atomically adsorbed hydrogen on Nb-covered NbSi₂(101̄2) (Si-terminated, initial Nb coverage 16.9 per nm²), 1.53 nm² surface supercell by optB88-vdW//rev-vdW-DF2 (remark: the same calculation in rev-vdW-DF2 missed its lab check on clean surfaces; the surface itself rearranges; the layer rearranges into a lower form than its reference; an adsorbed state may be short-lived; the layer is metastable) -> H₂(g)-referenced formation energy -0.90 eV, shift in adsorption energy vs. the clean surface (positive if weaker) -0.47 eV
bare Rh(111) substrate, ordered monolayer of the amine C18H39N (R-NH2 → RNH2*, R = octadecyl), surface density 4.6 molecules per nm², 2 in each cell by BEEF-vdW on rev-vdW-DF2 geometries (remark: not checked against measurements) -> ΔE_rxn per molecule (vs uncoated surface + gas, negative if favourable) -1.76 eV, Φ_bare 5.36 eV
wurtzite AlN in P6₃mc, no. 186, defect pair of a Ca-on-Al substitution and a Mg-on-Al substitution, charge -1, spin 1/2, about Cs symmetry, nucleus: Al with 4 N at 1.88 to 1.90 Å, 3.22 Å from the atom with the most spin by HSE06 -> e²qQ/h of ²⁷Al 2.27 MHz, asymmetry parameter η 0.16, spin-up minus spin-down electron count in the atom's Voronoi cell -0.002 electrons
cyclo[CH(SiH₃)CHCHCHCH]* → cyclo[CH(SiH₂)CHCHCHCH]* + H* step on ZrSi₂(021) (Si termination, axes c < a < b) by optB88-vdW//rev-vdW-DF2 (remark: the same calculation in rev-vdW-DF2 missed its lab check; the barrier may be too low, as DFT didn't follow the whole path) -> activation energy from the adsorbed reactant 0.59 eV, transition-state energy relative to the gas-phase reactant -0.74 eV
CF on clean monoclinic ZrO₂(1̄11), molecular adsorption, coverage 0.75 nm⁻² by r2SCAN+rVV10 (remark: at best metastable, as a reacted form is lower in r2SCAN+rVV10; a bond of the surface opens) -> shortest C-Zr bond length between adsorbate and surface 2.27 Å, shortest C-O bond length between adsorbate and surface 1.37 Å, largest change in C-F bond length on adsorption 0.077 Å
antiferrodistortive SrTiO₃, Mn-on-Ti substitution, charge 0, spin 3/2, about C1 symmetry, nucleus: O with 1 Mn at 1.88 Å, 1 Ti at 2.04 Å and 3 Sr at 2.65 to 2.78 Å, 1.88 Å from the atom with the most spin by PBEsol on HSE06 geometries (remark: some of the distortion may be the host's own; its structure isn't quite that of the measured centre) -> isotropic ¹⁷O hyperfine constant A_iso 0.03 MHz, ¹⁷O dipolar hyperfine coupling T (A∥ = a_iso + 2T) 3.36 MHz, eQV_zz/h at the ¹⁷O nucleus -4.15 MHz, spin-up minus spin-down electron count in the atom's Voronoi cell 0.062 electrons
O vacancy near the Si₄O₅N₂-on-Si(001) interface after H addition to the defect, 0.6 Å deep in Si, measured from interface 2 by HISS (remark: one site in one model; a nearby site is lower; a lower state of another sort isn't counted; not checked against measurements) -> passivation energy E_pass vs. molecular H₂ (EF = Ev + Eg/2 of Si, exothermic if negative) 0.41 eV
LiF(100), ligand transfer F* + SiHCl3 → Cl* + SiHFCl2, which hands Cl to a top Li atom (originally bonded to 5 F), 1.18 nm² cell by RPBE//r2SCAN+rVV10 (remark: not checked against measurements) -> adsorption energy before reaction (negative if bound) 0.24 eV, energy of the separated products relative to the separated reactants 0.02 eV, reaction energy from the separated reactants to the adsorbed products, before desorption 0.19 eV, product desorption energy -0.17 eV
an N dangling bond (backed by two Si) with added H near the interface of Si3N4 on Si(001), 0.6 Å into the Si from interface 1 by HSE06 (remark: one site in one model; a lower structure may be missing; this method missed its lab check) -> Eb(H) at constant q = 0 (vs. free H atom, Eb > 0 means bound) 4.09 eV, energy required to remove H as a free atom with EF at the top of the Si valence band 4.09 eV, energy gained on binding a free hydrogen atom when the Fermi level lies at silicon mid-gap 3.80 eV, energy gained on binding a free hydrogen atom when the Fermi level lies at the conduction band minimum of silicon 3.24 eV
Si-doped AlAs (F-43m, 6.8×10²⁰ cm⁻³, 3.12% of Al sites substituted), neutral dopants in a periodic supercell, undoped r2SCAN lattice parameters, without SOC by LAK on r2SCAN geometries (remark: not checked against measurements) -> Fermi level position above the CBM 0.253 eV
amorphous indium gallium zinc oxide with an atomic ratio of In:Ga:Zn = 3:1:2, O vacancy with one H 3.6 Å away (charge 0; as H on metal; the missing O was bonded to 3 In and 1 Ga; the metals nearest to the vacant site are Zn at 1.7 Å, Ga at 1.8 Å, In at 2.5 Å, Zn at 2.9 Å and Zn at 3.5 Å) by HSE06 (remark: not checked against measurements; a learned potential made the glass) -> energy with respect to the mean of the two adjacent charge states (positive means this state is never stable) 2.11 eV
cubic C in Fd3̄m, no. 227, Y at a substitutional site, charge +2, spin 3/2, about C3v symmetry, nucleus: C with 4 C at 1.52 to 1.54 Å, 3.62 Å from the atom with the most spin, mean of 3 alike by DD-PBE0 on HSE06 geometries (remark: the ground state is unsure) -> isotropic HFCC for ¹³C 4.03 MHz, ¹³C anisotropic hyperfine parameter b (A∥ = a + 2b) 0.75 MHz, spin-up minus spin-down electron count in the atom's Voronoi cell 0.015 electrons
C substituting for O close to the interface between amorphous Al₂O₃ and bixbyite In₂O₃(001), in the bixbyite In₂O₃ region, d = 2.5 Å from interface 1 by HISS (remark: one site in one model; includes a wider rearrangement of the stack; the same calculation in HSE06 missed its lab check) -> charge-transition level (+4/+2) above the valence band edge of bixbyite In₂O₃ 2.82 eV
the aqueous cleavage of the Zr-N bond of ZrF3-NH2 (a cluster model of the oxidised surface of a nitride of Zr) by HCl, 3 further explicit waters, etchant at 1 mol/L, its parts already together, a path on which the metal first binds the new group by DLPNO-CCSD(T)/CBS//B3LYP-D4 plus ωB97M-V/SMD solvation (remark: this method missed its lab check; the change with temperature is unreliable; the metal has fewer neighbors than in many solids, so may react far more easily than its film; the metal may hold too few waters; ωB97M-V's barriers on metals are below measured ones) -> decadic logarithm of the Eyring–Polanyi rate per bond in s⁻¹ at 80 °C with the pre-formed etchant complex at 1 mol dm⁻³ 6.3
monoclinic HfO₂ in P2₁/c, no. 14, defect pair of a N-on-O substitution and the Cu interstitial, charge +1, spin 1/2, on the O site with 3 Hf at a mean 2.08 Å, about C1 symmetry, nucleus: Hf with 6 O at 2.05 to 2.25 Å, 1 N at 2.10 Å and 1 Cu at 2.52 Å, 2.52 Å from the atom with the most spin by r2SCAN on HSE06 geometries (remark: hardly checked against measurements for such a metal; the isotropic part lacks core polarization) -> A_iso(¹⁷⁷Hf) -8.14 MHz, ¹⁷⁷Hf anisotropic hyperfine parameter b (A∥ = a + 2b) 0.27 MHz
amorphous In-Ga-Zn oxide (In:Ga:Zn = 2:1:1), O atom (of a hydroxyl; neighbours Ga at 1.89 Å (which has 4 O), In at 2.22 Å (6 O); H at 0.966 Å; 0.97 Å from the defect) at interstitial H (charge +1; as a hydroxyl; nearest metals Ga at 2.5 Å, In at 2.7 Å, In at 3.0 Å, In at 3.3 Å and Zn at 3.5 Å), 1 eV broadening, energy scale calibrated to ZnO's measured peak by LAK with a full core hole on r2SCAN geometries (remark: such values missed their lab check; a learned potential made the glass) -> O K-edge absorption onset at a cross section of 0.25 Mb 533.63 eV, O K-edge absorption centroid position in the 528–548 eV window 539.35 eV, O K-edge XANES peak energy (peak 1 of 2) 535.4 eV, energy position of oxygen K-edge XANES peak 2 of 2 541.1 eV